Calculated properties

We ran LDA on SmMnB2 (Pnma) (compare: mixture) (remark: 4f moments left out) and found that its LDA max. site moment is 0.00 μ_B.